DFT results

La<sub>2</sub>NiBi in Pnma by r2SCAN → largest atomic moment 0.07 μB, magnetisation 0.00 T, size of the spin polarisation at Fermi level 0.00 %
AgRh2S4 in Fd-3m, (100) surface by r2SCAN → surface energy 0.76 J/m2
BaHo2Te4 in Pnma by r2SCAN+rVV10 (remark: 4f levels left out) → calculated band gap 1.04 eV
Zr5Pb3Te in P63/mcm, (10-10) surface by r2SCAN → surface energy 1.15 J/m2
HgInAsSe in R3m, vacancy on the In sublattice (V<sub>In</sub>) by a hydrogen-like model (on r2SCAN+rVV10's band mass) (remark: a hydrogen-like estimate) → defect's donor level by HSE06, below the conduction-band bottom 0.00 eV, defect's deepest level by HSE06, from the nearer band edge 0.00 eV
MgCd15Se16 in Im-3m by B3LYP → density 6.41 g/cm³, energy above competing phases 235 meV/atom
K8Ag8Bi7InCl40 in P-1 by HSEsol → net magnetic moment 0.00 μB/atom
ZrCuSiAs in P4/nmm, (112) surface by r2SCAN+rVV10 → surface energy 1.64 J/m2
γ-dicalcium germanate, Mg interstitial (Mg<sub>i</sub>) by r2SCAN, against HSE06's band edges → defect's donor level, below the conduction-band bottom 1.68 eV, defect's deepest level, from the nearer band edge 1.68 eV
LaNi<sub>2</sub>P<sub>2</sub> in I4/mmm by r2SCAN → bulk modulus 102 GPa
Nd<sub>3</sub>MgIn<sub>2</sub> in P-3m1, (01-14) facet by r2SCAN → work function 3.35 eV
Sc4SnTe4 in C2/m by r2SCAN → bulk modulus 45 GPa
Rh<sub>7</sub>MoSe<sub>36</sub>Cl<sub>24</sub> in P1 by r2SCAN+rVV10 → volume 26.1 Å³/atom
Cs<sub>2</sub>ZrGe<sub>3</sub>O<sub>9</sub> in P6<sub>3</sub>/m by DD-r2SCANH with spin-orbit coupling → calculated band gap 7.44 eV
L12 LaPd3 in Pm-3m, (111) surface, slab: large by BEEF-vdW, on RPBE's structures → adsorption energy of H by BEEF-vdW -0.44 eV, adsorption energy of S by BEEF-vdW -1.92 eV, adsorption energy of H less that of S by BEEF-vdW 1.48 eV
Ce<sub>3</sub>CuSi<sub>2</sub> in Pnma by r2SCAN+rVV10 → shear modulus 45 GPa, Young's modulus 106 GPa
Hf6C5N in C2/m, (131) surface by PBEsol → work function 3.67 eV
Mg<sub>3</sub>Hg<sub>12</sub>WS<sub>16</sub> in I-43m, (001) facet by r2SCAN+rVV10 → surface energy 0.32 J/m2
Ni<sub>2</sub>SbSe<sub>2</sub> in P6<sub>3</sub>/mmc by r2SCAN+rVV10 → shear modulus 27 GPa, Young's modulus 70 GPa
CuPdO<sub>2</sub> in Pmmm by r2SCAN → formation energy -0.66 eV/atom
Ag2HgGeSe4 in I-4 by a fit to the RPA's screening (on r2SCAN's bands) → inverse range of the screening 1.18 Å⁻¹
Ca<sub>2</sub>Ni<sub>6</sub>SiC in R-3m by r2SCAN → shear modulus 55 GPa, Young's modulus 146 GPa
Li2Ba2HfS5 in C2/m, (10-1) surface by r2SCAN (remark: may be polar) → surface energy 0.84 J/m2
Th<sub>3</sub>GeTe<sub>2</sub> in Fddd by r2SCAN+rVV10 → volume 30.3 Å³/atom